At the r2SCAN level, a Zn atom (bonded to 4 O; 3.91 Å from the defect) at interstitial H (charge -1; as a hydroxyl; nearest metals Zn at 2.4 Å, Zn at 2.4 Å, Zn at 2.5 Å, Ga at 2.8 Å and In at 3.0 Å) in amorphous In-Ga-Zn oxide (In:Ga:Zn = 1:1:2) (remark: not checked against measurements; a learned potential made the glass; it may ionize in a larger cell; metals trap two of the electrons, and in HSE06 such forms are almost never as stable as charge +1; without the cell's charged background, about 0.2 eV higher per unit of positive charge; with the core hole its sign may differ) shows an initial-state Zn 1s binding-energy shift (relative to its element's mean in the defect-free film) of -0.10 eV and an initial-state Zn 1s binding-energy shift (relative to the same atom without the defect) of 0.06 eV.